Calculated properties

- TaTiMo2Si4 in Pm: DFT-HSE06 density of states within about 0.2 eV of the Fermi level 0.335 states/eV per atom
- NaCaLuH6 in P-6, under biaxial strain of -1% in the (0001) plane: DFT-PBEsol energy relative to the unstrained cell 0.764 meV/atom, mean in-plane stress, positive in tension -1.181 GPa
- W5Mo in P4/mmm: DFT-r2SCAN resistivity from phonons at 300 K (in the basal plane) 5.472 μΩ cm, resistivity from phonons at 300 K (along c) 5.507 μΩ cm, electron-phonon coupling constant λ 0.278, electrons' mean free path at 300 K 17.07 nm
- CuGa3As2Se2 in P-4m2: DFT-r2SCAN lattice constant a 3.977 Å, lattice constant c 11.28 Å, density 5.403 g/cm³, mean distance to the nearest neighbour 2.427 Å
- BaCaMo2O8 in I-4: DFT-PBEsol shear modulus (Hill average) 27.59 GPa, Young's modulus (Hill average) 73.15 GPa, highest zone-centre vibration of the computed cell 885.1 cm⁻¹, energy of mixing from CaMoO4 and BaMoO4 in the I41/a structure 29.81 meV/atom, Poisson's ratio (Hill average) 0.326, longitudinal speed of sound in a polycrystal 4.759 km/s
- Bi2N in I4_1/amd: DFT-r2SCAN formation energy 0.7 eV per atom
- ordered Cd0.25Zn0.75Se in Amm2: DFT-r2SCAN volume 25 Å³ per atom
- ZrRu2Sn in Fm-3m, -1% biaxial strain in the (001) plane: DFT (LDA) density of states within about 0.2 eV of the Fermi level 0.114 states/eV per atom
- AlB5Sb5As in Pm: DFT-r2SCAN mean electron effective mass 0.32 electron masses
- Au2CuSn in R3m, under biaxial strain of -1% in the (10-10) plane: DFT-PBEsol volume 18 Å³ per atom
- K2PdO2 in Immm: DFT-PBEsol volume 16 Å³ per atom
- Ta2Sn in I4/mmm: DFT-PBEsol (remark: without LO-TO splitting) highest zone-center phonon frequency 197 cm⁻¹
- NbFeSb in F-43m, under biaxial strain of -2% in the (001) plane: M11 calculated smallest direct gap 6.983 eV
- CaPr2S3 in P-3m1, keeping the CaLu2S3 lattice: HSE03 largest spin moment on one atom 1.940 μB
- BeZnCd4S6 in Cm: AM05 (remark: doubtful: it includes the strain energy of another functional's geometry) formation energy -0.7 eV per atom
- ordered Ga0.6Al0.4As0.2Sb0.8 in R3m, -2.4% uniaxial deformation along [0001]: DFT-r2SCAN energy relative to the unstrained cell 5.344 meV/atom, uniaxial stress, positive in tension -2.549 GPa